Calculated properties

Compound; System; Theory; Remark; Transition level above valence band of 4H-SiC (0/-1) [eV]
a C dangling bond (backed by three Si) near the interface of SiO2 on the polar faces of 4H-SiC; 1.0 Å into the 4H-SiC from interface 2, the C face, (000-1), of 4H-SiC against SiO2; TASK; "one site in one model; the same calculation in HSE06 failed its lab check"; 1.34